First-principles data

Calculations on the band of the rock of NH2 bonded to Hf and Si (one mode per cell) at the reacting site after the step N-H* + Hf(NEtMe)4 → N-Hf(NEtMe)3* + HNEtMe on (101) surface of α-cristobalite SiO2 with 4.9 NH2 groups per nm² (1.6 nm² cell) with GGA-PBEsol (remark: not checked against measurements; one of several forms of this termination; the product may have lower forms; less sure, as it couples to atoms that were held) yield an infrared intensity (per cell, field normal to the surface) of 9.0 km/mol.